Computed values

- Fe$_3$(PO$_4$)(OH)$_6$·3H$_2$O in R3m, bands: r2scan: r2SCAN bandwidth W of the frontier d manifold 4.36 eV, t$_{max}$ (frontier d bands) 0.434 eV, energy spread of the frontier d-orbital levels 2.88 eV
- CoIBr in I2$_1$2$_1$2$_1$, bands: r2scan: r2SCAN bandwidth W of the frontier d manifold 1.91 eV, t$_{max}$ (frontier d bands) 0.328 eV, energy spread of the frontier d-orbital levels 0.85 eV
- CuZnO2 in C2/m, bands: r2scan: r2SCAN bandwidth W of the frontier d manifold 1.38 eV, t$_{max}$ (frontier d bands) 0.115 eV, energy spread of the frontier d-orbital levels 0.00 eV
- ErRuO$_4$ in P2$_1$/c, bands: r2scan: r2SCAN bandwidth W of the frontier d manifold 1.95 eV, t$_{max}$ (frontier d bands) 0.364 eV, dimensionality of the strong-hopping network 2, energy spread of the frontier d-orbital levels 0.22 eV